r²SCAN run on β-ZnP₂O₆ finished: distance to the next valence band = 0.00 eV
r²SCAN run on orthorhombic V₂PtN [Cmcm] finished: resistivity times mean free path along worst axis = 37.0 ×10⁻¹⁶ Ω m²
r²SCAN run on tetragonal BaHfOS₂ [P4/mmm] finished: electron mass (in the ab plane) = 0.22 m_e, electron mass (along c) = 2.4 m_e
r2SCAN+U run on Rb4CaNp3O12 [Im-3m] finished: net moment = 0.00 μB/atom